Calculated properties

[PBE] Li3SbTe4 (P-43m), As substituting for Te, 1 in 16: total magnetization of the cell = 0.998 Bohr magnetons, maximum spin magnetic moment on a single atom = 0.296 Bohr magnetons
[PBEsol] ordered Na0.5Li0.5AlO2(010) surface (C2/m), 4.3 Å slab: electron affinity (EA) = 2.5 eV